Calculated properties

r²SCAN predicts that Mg2In6Bi intermetallic [#12] has an E_hull of 93 meV atom⁻¹. r²SCAN gives VNiAl2 intermetallic [#123] an E_hull of 20 meV atom⁻¹. r2SCAN+U predicts that K3CuPd2F9 [C2/m] has an E_hull of 16 meV atom⁻¹. r2SCAN+U predicts that MgCo3FeO8 [C2/m] has an E_hull of 99 meV atom⁻¹. r²SCAN predicts that ZnIn5 intermetallic [#65] has an E_hull of 76 meV atom⁻¹. r2SCAN+rVV10 predicts that Ba7TeSe5 [#63] has an E_hull of 37 meV atom⁻¹, a cohesive energy (E_coh) of 4.56 eV per atom, a total density of states (TDOS) at E_F of 0.29 per eV per atom, a band value of the electronic specific heat coefficient of 9.0 mJ/(mol K²), a ρ of 4.93 g/cc and a formation enthalpy with spin-orbit coupling of -2.130 eV per atom. r2SCAN+U predicts that KPbFeOF6 [P21/m] has an E_hull of 0.0 meV atom⁻¹, a ρ of 4.44 g/cc and a formation enthalpy with spin-orbit coupling of -2.444 eV per atom. r²SCAN predicts that Nb3Mn8Ru intermetallic [#156] has an E_hull of 49 meV atom⁻¹.